DFT results

crystal, symmetry, method, formation energy per atom [eV/atom]
cubic AmLiCs2I6, Fm-3m, r2SCAN+rVV10, -1.55
orthorhombic Mg3Cs4F10, Cmce, DFT (r2SCAN), -3.44
orthorhombic Pt5FeMg2, Pbam, DFT (r2SCAN), -0.62
rhombohedral Na2RbSbF6, R3, DFT (r2SCAN), -2.79
rhombohedral In2Zr5C3, R-3m, DFT (r2SCAN), -0.88
monoclinic C6H12N2O8S3Zn, P21, r2SCAN+rVV10, -0.66
tetragonal AmCu2Ac3O8, P4mm, DFT (r2SCAN), -2.74
rhombohedral Pd4Mg3Sb, R-3m, DFT (r2SCAN), -0.67
monoclinic Ni2Zr2Sc3, C2/m, DFT (r2SCAN), -0.26
tetragonal AlGa2Rh3, P4/mmm, DFT (r2SCAN), -0.87
SiP2S6, R3, r2SCAN+rVV10, -0.35
HgMnIO6, C2, DFT (r2SCAN), -0.80
monoclinic NiYTe2, P2/m, r2SCAN+rVV10, -0.97
La4GeN2, Cmcm, DFT (r2SCAN), -1.15
monoclinic Pt5Sr2B4, C2/m, DFT (r2SCAN), -0.62
monoclinic PuAc2Cs2O6, C2/m, DFT (r2SCAN), -2.92